Computed values

crystal; space group; functional; result
Fe₇Co; No. 166; PBEsol+DMFT; "largest lasting moment of a d shell in the paramagnet 1.896 μB; largest instantaneous moment of a d shell 2.393 μB"
Hf₄TiAl₃; No. 69; PBEsol+DMFT; "largest lasting moment of a d shell in the paramagnet 0.473 μB; largest instantaneous moment of a d shell 1.670 μB; mass enhancement of the quasiparticles 1.159"
Pt₂Nb₂MoWS₁₂; No. 5; PBEsol+DMFT; "largest lasting moment of a d shell in the paramagnet 0.313 μB; largest instantaneous moment of a d shell 1.770 μB; mass enhancement of the quasiparticles 1.078"
Fe8Zn; I4/mmm; PBEsol+DMFT; "largest lasting moment of a d shell in the paramagnet 1.996 μB; largest instantaneous moment of a d shell 2.457 μB"